## 47.4ZrO2·37HfO2·15.6Al2O3 glass
r2SCAN with HSE06's shift results
remark: a learned potential made the glass
calculated optical gap E_opt from Tauc extrapolation: 5.38 eV
real part of the refractive index at 633 nm: 2.048

## 66.7Ta2O5·21.7TiO2·11.7SiO2 glass
r2SCAN with HSE06's shift results
remark: a learned potential made the glass
calculated optical gap E_opt from Tauc extrapolation: 4.55 eV
real part of the refractive index at 633 nm: 2.072

## glassy Fe88B12
r²SCAN results
remark: a learned potential made the glass
mass per unit volume: 7.460 g/cc
average CN: 12.3
average nearest-neighbor bond length: 2.516 Å
formation energy: 0.0919 eV per atom

## amorphous Si63Sr27P10 oxide
r2SCAN with HSE06's shift results
remark: a learned potential made the glass
calculated optical gap E_opt from Tauc extrapolation: 6.65 eV
real part of the refractive index at 633 nm: 1.555

## Fe56B25P19 glass
r²SCAN results
remark: a learned potential made the glass
mass per unit volume: 6.384 g/cc
average CN: 10.7
average nearest-neighbor bond length: 2.377 Å
formation energy: -0.0558 eV per atom

## Si0.57Sc0.29Al0.14O1.276N0.339 glass
HSE results
remark: a learned potential made the glass
calculated band gap including tail states: 4.73 eV

## 70.3ZnO·21.6SnO2·8.1Ga2O3 glass
r2SCAN with HSE06's shift results
remark: a learned potential made the glass
real part of the refractive index at 633 nm: 2.037

## Si58C37H5 glass (at.%, mass density 2.605 g cm⁻³)
r2SCAN+rVV10 results
remark: a learned potential made the glass
Young's modulus E: 203 GPa
average nearest-neighbor bond length: 2.013 Å
formation energy: 0.200 eV per atom
pressure: -4.8 GPa

## amorphous Si47B25Zn16La12 oxide
r2SCAN+rVV10 results
remark: a learned potential made the glass
average nearest-neighbor bond length: 1.821 Å
formation energy: -2.79 eV per atom

## amorphous Si at 2.285 g/cm³
r2SCAN with HSE06's shift results
remark: a learned potential made the glass; this method failed a lab check: refractive index
real part of the refractive index at 633 nm: 4.291

## amorphous As20Ge19Se40.9S20.1
a learned potential results
density (d): 3.712 g/cc
atomic density (N): 33.11 atoms/nm³
mean coordination number (MCN): 2.595

## glassy Ni61Si39
r²SCAN results
remark: a learned potential made the glass
mass per unit volume: 6.900 g/cc
average CN: 11.5
average nearest-neighbor bond length: 2.480 Å
formation energy: -0.407 eV per atom

## amorphous Si19Sb12Se54S15
r2SCAN+rVV10 results
remark: a learned potential made the glass
mass per unit volume: 3.679 g/cc
Young's modulus E: 13.7 GPa
average CN: 2.54
average nearest-neighbor bond length: 2.364 Å
formation energy: -0.322 eV per atom

## amorphous Si62Ba38 oxide
r2SCAN+rVV10 results
remark: a learned potential made the glass
mass per unit volume: 3.837 g/cc
Young's modulus E: 60.4 GPa
average number of nearest neighbors per cation: 5.41
average nearest-neighbor bond length: 2.267 Å
formation energy: -3.15 eV per atom

## Ge25Sb18S57 glass
r2SCAN+rVV10 results
remark: a learned potential made the glass
mass per unit volume: 3.631 g/cc
Young's modulus E: 23.2 GPa
average CN: 2.69
average nearest-neighbor bond length: 2.374 Å
formation energy: -0.212 eV per atom

## 82SiO2·9.3Al2O3·8.7ZrO2 glass
r2SCAN+rVV10 results
remark: a learned potential made the glass
mass per unit volume: 2.542 g/cc
Young's modulus E: 73.2 GPa
average number of nearest neighbors per cation: 4.11
average nearest-neighbor bond length: 1.685 Å
formation energy: -3.02 eV per atom

## Ge25As32Se43 glass
r²SCAN results
remark: a learned potential made the glass
zero-frequency dielectric constant: 11.8

## Zr0.53Hf0.4La0.07O0.786N0.786 glass
r2SCAN+rVV10 results
remark: a learned potential made the glass
mass per unit volume: 7.511 g/cc
Young's modulus E: 147 GPa
average number of nearest neighbors per cation: 5.98
average nearest-neighbor bond length: 2.185 Å
formation energy: -2.65 eV per atom

## 30.8B2O3·23.1Na2O·46.2SiO2 glass
r2SCAN+rVV10 results
remark: a learned potential made the glass
mass per unit volume: 2.230 g/cc
Young's modulus E: 41.8 GPa
average number of nearest neighbors per cation: 4.03
average nearest-neighbor bond length: 1.858 Å
formation energy: -2.62 eV per atom

## Si0.79Al0.12Zr0.09O0.496N0.963 glass
r2SCAN with HSE06's shift results
remark: a learned potential made the glass
calculated optical gap E_opt from Tauc extrapolation: 3.73 eV
real part of the refractive index at 633 nm: 1.964

## 83SiO2·17Na2O glass
r2SCAN with HSE06's shift results
remark: a learned potential made the glass
calculated optical gap E_opt from Tauc extrapolation: 6.09 eV
real part of the refractive index at 633 nm: 1.484

## Hf0.72Si0.19Zr0.09O0.8N0.8 glass
r²SCAN results
remark: a learned potential made the glass
zero-frequency dielectric constant: 21.4

## amorphous In60Zn27Ga13 oxide
r²SCAN results
remark: a learned potential made the glass
zero-frequency dielectric constant: 14.9

## 60Al2O3·32ZrO2·8TiO2 glass
r2SCAN+rVV10 results
remark: a learned potential made the glass
mass per unit volume: 3.776 g/cc
Young's modulus E: 152 GPa
average number of nearest neighbors per cation: 5.01
average nearest-neighbor bond length: 1.897 Å
formation energy: -3.32 eV per atom